Calculated properties

C6H6 on Ru(0001) was studied in rev-vdW-DF2, where its shortest C–Ru bond length between adsorbate and surface equals 2.15 Å and its C-C bond length of the adsorbed species equals 1.44 Å.